Computed values

When In4NPAs2 [P3m1] is calculated with AM05 (remark: doubtful: it includes the strain energy of another functional's geometry), the formation energy is 0.01 eV per atom.

We ran MACE-MPA-0 (machine-learned potential) on Zr3Ti3Ir2 [R32] and found that its formation energy is -0.42 eV per atom.

When ordered Sn0.5Ge0.5S0.5Se0.5 [P2/m] is calculated with r2SCAN, the formation energy is -0.25 eV per atom.

When PbCd2Te3 [C2/c] is calculated with r2SCAN-L (remark: doubtful: it includes the strain energy of another functional's geometry), the formation energy is -0.42 eV per atom.

When Al6P4SbAs [C222] is calculated with HSE06, the formation energy is -0.61 eV per atom.

When Mn7Ge [Fm-3m] is calculated with LDA (remark: doubtful: it includes the strain energy of another functional's geometry), the formation energy is 0.86 eV per atom.

We ran MS-PBEl on Ba2IrN6 [Fm-3m] and found that its formation energy is 1.34 eV per atom.

When Ge2PtSe2Te2 [C2/m] is calculated with HSE06 (remark: doubtful: it includes the strain energy of another functional's geometry), the formation energy is -0.30 eV per atom.

When CO2 [P42/mnm] is calculated with PBEsol, the formation energy is -0.01 eV per atom.

We ran HSE06+D3(BJ) on C12H8N2S4 [P-1] and found that its formation energy is 0.07 eV per atom.

When NiAuAl4 [P3m1] is calculated with SCAN (remark: doubtful: it includes the strain energy of another functional's geometry), the formation energy is -0.28 eV per atom.

In experiments on TiSb (P63/mmc), the formation enthalpy is -140.6 kJ/mol (combustion calorimetry). When titanium monoantimonide (TiSb) [P213] is calculated with PBEsol, the formation energy is -0.57 eV per atom.

We ran PET-OMAD-S (machine-learned potential) on V7Mo [P4/mmm] and found that its formation energy is -0.04 eV per atom.

When NaCuH2S2 [Pm] is calculated with LDA (remark: doubtful: it includes the strain energy of another functional's geometry), the formation energy is -0.49 eV per atom.

When ordered Mg0.125Cd0.875S0.5Se0.5 [P3m1] is calculated with PET-OMat-S (machine-learned potential), the formation energy is -0.72 eV per atom.

We ran r2SCAN on Mg3Zn3Se5Te [P3m1] and found that its formation energy is -1.09 eV per atom.

We ran r2SCAN+rVV10 on Mo6Co7 mu phase and found that its formation energy is 0.06 eV per atom.

When ordered Sn0.25Ge0.75O [R-3m] is calculated with HSE06 (remark: doubtful: it includes the strain energy of another functional's geometry), the formation energy is -0.80 eV per atom.

When Ag2CdSiSe3Te [Cm] is calculated with r2SCAN+D3(BJ) (remark: doubtful: it includes the strain energy of another functional's geometry), the formation energy is -0.34 eV per atom.

When PdPt2BiTe [P21/m] is calculated with HSE06 (remark: doubtful: it includes the strain energy of another functional's geometry), the formation energy is -0.32 eV per atom.

When As3Se3O [P63/m] is calculated with WC (remark: doubtful: it includes the strain energy of another functional's geometry), the formation energy is -0.19 eV per atom.

When V2WMn2 [R-3m] is calculated with HSE06 (remark: doubtful: a missing or small moment may come from starting with too little spin, or none), the formation energy is 0.68 eV per atom.

We ran r2SCAN on Mg3Lu4Al [P4/mmm] and found that its formation energy is -0.16 eV per atom.

When BaIr [Cmcm] is calculated with r2SCAN (remark: doubtful), the formation energy is -0.31 eV per atom.